Compound & Case & Method & Remark & Bader charge of O (ground state) [e] & Bader charge of O (with the core hole, counting its charge) [e] \\
\hline
α-cristobalite SiO2(101) surface with 4.9 single silanol groups per nm² & surface O atom (bonded to Si, and to Ga of the adsorbate; 0.3 Å below the adsorbate-free surface's top heavy atom) beside the adsorbed product of the step O-GaEt2* + H2O → O-GaEt(OH)* + C2H6 (earlier: GaEt3 binds at O-H and loses Et as C2H6), at a coverage of 0.61/nm² & r2SCAN on r2SCAN+rVV10 geometries & the product may have lower forms & -1.49 & -0.83 \\
bare, unpassivated (001) surface of the monoclinic polymorph of HfO2 & surface O atom (bonded to 2 Hf; 0.3 Å below the surface's top heavy atom; one of 8 alike) & r2SCAN on r2SCAN+rVV10 geometries & the surface is metastable, as it has a lower form & -1.28 & -0.76 \\
amorphous Al2O3 with 7.2 OH groups/nm² & surface O atom (bonded to H and 2 Al, and to Ta of the adsorbate; donating an H bond to O; 1.4 Å below the adsorbate-free surface's top heavy atom) beside intact adsorbed TaF5, at a coverage of 0.90/nm² & r2SCAN on r2SCAN+rVV10 geometries & one small patch, and a learned potential made the glass; the surface is metastable, as it has a lower form; a bond of the surface opens & -1.51 & -0.91 \\